Compound & System & Theory & Remark & Result \\
\hline
a-Si$_2$N$_2$O with NH$_2$, OH and NH surface densities of 1.7, 3.4 and 3.4 nm⁻² & reaction Ru(PhEt)(Et-chd) → Ru(PhEt)* + Et-chd (Ru(PhEt)(Et-chd) = (1-ethyl-1,4-cyclohexadiene)(ethylbenzene)ruthenium), 1.18 nm² supercell & optB88-vdW//r2SCAN+rVV10 & r2SCAN+rVV10 missed its lab check on barriers; a lower path may exist; from a constrained structure, not a true saddle; its edge-sharing tetrahedra may be unusually reactive; one patch of a glass that a learned potential made; the slab has a lower form & E$_a$ from the adsorbed state 2.51 eV; transition-state energy relative to the separated reactants 1.34 eV \\
a-Si$_3$N$_4$ surface at coverages of 4.3 nm⁻² for F and 4.3 nm⁻² for NH & reaction F* + Hf(OtBu)4 → OtBu* + HfF(OtBu)3 (Hf(OtBu)4 = tetrakis(tert-butoxo)hafnium), 1.16 nm² supercell & r2SCAN+rVV10 & this method missed its lab check on barriers; crowded by its periodic images; its edge-sharing tetrahedra may be unusually reactive; one patch of a glass that a learned potential made; the slab has a lower form & E$_a$ from the adsorbed state 1.22 eV; transition-state energy relative to the separated reactants -0.03 eV \\
amorphous MoO3 with 4.1 OH per nm² (a model of molybdenum's native oxide), carrying the product of Mo(cht)(CO)3 → Mo(cht)(CO)2* + CO & reaction Mo(cht)(CO)2* + H2 → MoH(cht)(CO)2* + H* (with that H on an atom that held the fragment), 1.46 nm² supercell & HSE06-D3(BJ)//r2SCAN+rVV10 & not checked against measurements; a higher saddle may lie on the way; a lower path may exist; a spin crossing wasn't calculated; one patch of a glass that a learned potential made; the adsorbed and transition states count from slightly different forms of the surface; the precursor's own reaction is doubtful; the reference surface relaxed to a lower form; the surface rearranged as it relaxed & E$_a$ from the adsorbed state 1.81 eV \\
amorphous HfO$_2$ surface with an OH density of 6.7 nm⁻² & reaction Si3H8 → SiH2(SiH3)* + SiH3*, 1.19 nm² supercell & rev-vdW-DF2//r2SCAN+rVV10 & r2SCAN+rVV10 missed its lab check on barriers; a higher saddle may lie on the way; a lower path may exist; one patch of a glass that a learned potential made; other bonds change too & E$_a$ from the adsorbed state 1.09 eV; transition-state energy relative to the separated reactants 0.45 eV \\
amorphous InGaZnO$_4$ surface with an OH density of 6.9 nm⁻² & reaction [C6H5N]H* + Ru(EtCp)2 → [C6H5N]Ru(EtCp)* + EtCpH (Ru(EtCp)2 = bis(ethylcyclopentadienyl)ruthenium) at a full inhibitor layer of aniline (bound by aniline + OH* → C6H6N* + H2O; 4.3 per nm²), less one molecule per cell,, 1.16 nm² supercell & optB88-vdW//r2SCAN+rVV10 & not checked against measurements; a higher saddle may lie on the way; crowded by its periodic images; one patch of a glass that a learned potential made; the slab has a lower form & E$_a$ from the adsorbed state 4.12 eV \\
bare Cu(111) surface & reaction C3H7O* + H2 → iPrOH + H* at a full inhibitor layer of isopropanol (bound by iPrOH → C3H7O* + ½ H2; 3.4 per nm²), 1.48 nm² supercell & optB88-vdW//r2SCAN+rVV10 & r2SCAN+rVV10 missed its lab check on layers' densities and losses & E$_a$ from the adsorbed state 0.63 eV; transition-state energy relative to the separated reactants 0.54 eV; reaction energy to the adsorbed products, relative to the separated reactants -0.23 eV; energy of the separated products relative to the separated reactants 0.39 eV; desorption energy E$_{des}$ of the gas-phase product 0.62 eV \\
bare Ru(0001) surface & reaction MoO2(acac)2 → MoO(acac)2* + O* (MoO2(acac)2 = bis(acetylacetonato)dioxomolybdenum), 1.57 nm² supercell & optB88-vdW//r2SCAN+rVV10 & r2SCAN+rVV10 missed its lab check on barriers; a bond of the adsorbed molecule is much longer than in the gas; an unconfirmed saddle & E$_a$ from the adsorbed state 0.18 eV \\
disordered RuO2 layer on Ru(0001), with 3.8 OH per nm² (a model of ruthenium's native oxide) & reaction RuCpEt(CO)2 → Ru(C5H5)(CO)2* + Et* (RuCpEt(CO)2 = dicarbonyl(cyclopentadienyl)(ethyl)ruthenium), 1.57 nm² cell & RPBE//r2SCAN+rVV10 & r2SCAN+rVV10 missed its lab check on barriers; its electronic state is in doubt; one patch of a glass that a learned potential made & E$_a$ from the adsorbed state 1.51 eV; transition-state energy relative to the separated reactants 1.99 eV \\
H-covered Si$_{0.5}$Ge$_{0.5}$(100)-(2×1) in which both atoms of every dimer carry one H each & reaction RuCp2 → Ru(C5H5)* + C5H5* (RuCp2 = bis(cyclopentadienyl)ruthenium), 1.22 nm² supercell & rev-vdW-DF2//r2SCAN+rVV10 & r2SCAN+rVV10 missed its lab check on barriers; a lower path may exist; one random arrangement of the alloy; other bonds change too; the saddle covers only part of the step & E$_a$ from the adsorbed state 2.85 eV; transition-state energy relative to the separated reactants 2.32 eV \\
bare NiAl(110) surface & reaction BuSH → SBu* + H* (by S-H scission; BuSH = butanethiol), 0.92 nm² supercell & RPBE//r2SCAN+rVV10 & r2SCAN+rVV10 missed its lab check on barriers; an unconfirmed saddle & E$_a$ from the adsorbed state 0.29 eV; transition-state energy relative to the separated reactants 0.42 eV \\
bare TiN(100) surface & reaction Co(iPr-amd)2 → C16H33CoN4* + H* (by C-H scission, with the H going to the surface's N; Co(iPr-amd)2 = bis(N,N'-diisopropylacetamidinato)cobalt), 1.78 nm² supercell & rev-vdW-DF2//r2SCAN+rVV10 & r2SCAN+rVV10 missed its lab check on barriers; the adsorbed molecule has a nearly broken bond & E$_a$ from the adsorbed state 1.12 eV \\
bare W(110) surface & reaction WOCl4 → WOCl3* + Cl* at a full inhibitor layer of aniline (bound by aniline → C6H6N* + ½ H2; 2.7 per nm²), 1.48 nm² supercell & rev-vdW-DF2//r2SCAN+rVV10 & not checked against measurements; from a constrained structure, not a true saddle; the adsorbed precursor is ionized, so this holds only at about one per cell & E$_a$ from the adsorbed state 0.42 eV \\
amorphous Al2O3 with 7.2 OH per nm² & reaction C8H17S* + H2 → OctSH + H* at a full inhibitor layer of 1-octanethiol (bound by OctSH + OH* → C8H17S* + H2O; 4.5 per nm²), 1.11 nm² cell & r2SCAN+rVV10 & this method missed its lab check on layers' densities and losses; one patch of a glass that a learned potential made; the slab has a lower form & E$_a$ from the adsorbed state 1.46 eV; transition-state energy relative to the separated reactants 1.40 eV; reaction energy to the adsorbed products, relative to the separated reactants 0.76 eV; energy of the separated products relative to the separated reactants 1.76 eV; desorption energy E$_{des}$ of the gas-phase product 0.99 eV \\
w-CoO(0001) with a bridging OH density of 5.7 × 10¹⁴ cm⁻² (Co native oxide model) & reaction C6H11O* + H2O → C6H12O + OH* at a full inhibitor layer of 3-hexyne (bound by hexyne + H* → C6H11*; 2.8 per nm²), 1.40 nm² supercell & HSE06-D3(BJ)//r2SCAN+rVV10 & r2SCAN+rVV10 missed its lab check on layers' densities and losses; a higher saddle may lie on the way; includes a rearrangement of the surface; the top comes before the co-reactant splits & E$_a$ from the adsorbed state 1.29 eV \\
O-Ru(C$_5$H$_5$)(CO)$_2$*-bearing amorphous TiO$_2$ (4.1 OH per nm²) from O-H* + Ru(C5H5)(C2H5)(CO)2 → O-Ru(C$_5$H$_5$)(CO)$_2$* + C$_2$H$_6$ & reaction Ru(C5H5)(CO)2* + H2 → RuH(C5H5)(CO)2* + H* (with that H on an atom that held the fragment), 1.46 nm² supercell & rev-vdW-DF2//r2SCAN+rVV10 & not checked against measurements; one patch of a glass that a learned potential made & E$_a$ from the adsorbed state 1.29 eV; transition-state energy relative to the separated reactants 1.21 eV \\
Si(110), with one H on each top Si atom & reaction Si-H* + RuO4 → Si-(RuO4·H)*, 1.25 nm² cell & HSE06-D3(BJ)//r2SCAN+rVV10 & r2SCAN+rVV10 missed its lab check on barriers; a lower path may exist; a lower, reacted state exists; an electron probably moves on adsorption & E$_a$ from the adsorbed state 0.14 eV \\